Simulation summary

formula  space group  system  theory  remark  result
SrMoSe₄  I4₁/a  -  LDA+U  doubtful: the gap is so narrow that the bands may be inverted  effective mass of electrons 0.92 m₀
Ba₂SrTiSn₂O₉  P3̄m1  -  RS-DDH  -  calculated Eg 5.05 eV
NaIBr₆  R3̄  -  PBEsol  -  heat of formation -0.52 eV atom⁻¹
GeS2  Fdd2  +1.6% uniaxial strain along [010]  r2SCAN  -  lowest zone-centre optic mode frequency (negative when imaginary) 35.95 cm^-1